When Ba2BiTaO6 (C2/m) is calculated with DFT-PBE, the minimum pair distance r_min around Bi sites is 2.367 Å.